We ran HSE06 on a N-for-O substitution complexed with a N-for-O substitution (NO–NO) in HfO2 (Pca2_1) (S = 1/2 center of charge -1 and roughly C1 symmetry, on one O site coordinated by 3 Hf at 2.10 Å on average and another by 4 Hf at 2.18 Å on average) (remark: this charge is never the stable one; the electron may be partly the host's own) and found that its sum of Hf atomic spin populations is -0.01 electrons, its sum of N atomic spin populations is 0.88 electrons and its sum of O atomic spin populations is 0.13 electrons.
We ran DD-PBE0 on HSE06 geometries on a Sc-for-Hf substitution complexed with a Si-for-Hf substitution (ScHf–SiHf) in ZrHfO4 (Pc) (polar orthorhombic phase, alternating Hf/Zr (001) layers, charge state 0, S = 1/2, approximately C1 symmetry) (remark: a lower, rearranged state exists) and found that its sum of Hf atomic spin populations is 0.00 electrons, its sum of O atomic spin populations is 1.02 electrons, its sum of Sc atomic spin populations is 0.00 electrons, its sum of Si atomic spin populations is -0.01 electrons and its sum of Zr atomic spin populations is -0.01 electrons.